DFT results

- orthorhombic antiperovskite Ba3GeO: r2SCAN+rVV10 gap slope with pressure -36.9 meV/GPa, calculated gap slope with log volume 1.56 eV, calculated least direct gap slope with log volume 1.50 eV, hydrostatic bulk modulus 42.3 GPa
- Hg2Rb3Cl5F2 (I4/mmm): r2SCAN+rVV10 energy above hull 92 meV/atom, cohesive energy 2.78 eV/atom, density 4.31 g/cm³, formation energy with spin-orbit coupling -1.745 eV/atom
- SrC8 (P6/mmm): r2SCAN bulk modulus 147 GPa
- Sn2O3 (R-3): r2SCAN+rVV10 electron density of states mass 3.9 m_e, effective density of conduction states at 300 K 2e+20 per cm³, distance to the next conduction band 0.66 eV, hole mass 0.70 m_e, hole density of states mass 0.70 m_e, effective density of valence states at 300 K 1.5e+19 per cm³